Simulation summary

Formula  Space group  experiment  Theory  Remark  Result
hexagonal Br₉Cs₃Mo₂  P6₃/mmc  -  HSE06  -  ε_∞ 3.44; refractive index 1.85; birefringence δ 0.074; reflectance R (hν < E_g) 0.090; optical polarizability 50.2 Å³ per formula unit
tetragonal GaHfO₆Sb  P4₂nm  -  HSE06  -  ε_∞ 3.95; refractive index 1.99; birefringence δ 0.105; reflectance R (hν < E_g) 0.109; optical polarizability 12.1 Å³ per formula unit
monoclinic BaBiO₃  C2/m  electronic permittivity 5.7  HSE06  -  ε_∞ 6.98; refractive index 2.64; birefringence δ 0.084; reflectance R (hν < E_g) 0.203; optical polarizability 13.2 Å³ per formula unit
rhombohedral La₃Mn₂O₁₄Sb₃  R-3m  -  r2SCAN+U and HSE06  has imaginary modes  ε_∞ 3.96; refractive index 1.99; birefringence δ 0.004; reflectance R (hν < E_g) 0.110; optical polarizability 34.9 Å³ per formula unit; highest infrared-active longitudinal optical mode frequency 723 cm⁻¹